Calculated properties

Within SevenNet-0 (machine-learned potential), an isolated sheet of VPS4 is found to have a formation energy per atom of -0.5 eV/atom.